Simulation summary

PET-OMAD-S (machine-learned potential) predicts that magnesium germanium nitride (MgGeN2) in I-42d (remark: without LO-TO splitting) has a highest-frequency Γ mode without LO–TO splitting of 726 cm-1.